First-principles data

NdCu₄Au (F4̄3m) was studied in r2SCAN, where its shortest Cu–Cu distance equals 2.50 Å, its d_NN(Cu–Au) equals 2.97 Å and its d_NN(Nd–Cu) equals 2.98 Å. Cu₄AuZn₄ (I4/mmm) was studied in r2SCAN, where its shortest Cu–Cu distance equals 2.55 Å, its d_NN(Cu–Zn) equals 2.62 Å and its d_NN(Au–Zn) equals 2.64 Å. GaNb₄Te₄Se₄ (F4̄3m) was studied in r²SCAN+rVV10, where its d_NN(Nb–Se) equals 2.55 Å and its d_NN(Ga–Te) equals 2.57 Å. Within r2SCAN, LaScMnGe₂ (I4̄m2) is found to have a shortest Ge–Ge distance of 2.61 Å, a d_NN(Mn–Ge) of 2.70 Å, a d_NN(Sc–Ge) of 2.70 Å and a d_NN(La–Ge) of 3.32 Å.